Crystal, System, Method, Remark, "Core-level Si 2p3/2 binding energy (from the Fermi level, calibrated to one measured line) [eV]", Core-level Si 2p3/2 binding-energy shift (relative to the substrate's own line) [eV], Initial-state part of the Si 2p3/2 shift (relative to the substrate's own line) [eV], Final-state (screening) part of the Si 2p3/2 shift (relative to the substrate's own line) [eV]
"bare CoSi2(111), ending in a Si-Co-Si trilayer", "surface Si atom (bonded to 3 Co and 2 Si, and to N of the adsorbate; 0.1 Å above the adsorbate-free surface's top heavy atom; one of 3 alike) beside intact adsorbed Hf(NEtMe)4, coverage 0.91 per nm²", r2SCAN ΔSCF on r2SCAN+rVV10 geometries, "its lab check passed, but had no case like this", 99.38, -0.01, -0.05, 0.04